DFT results

- Rb2W2O7 (rubidium ditungstate) (P2_1/c): r²SCAN formation energy -2.39 eV per atom
- Sr6PdCd2 (P-62m): r²SCAN formation energy -0.28 eV per atom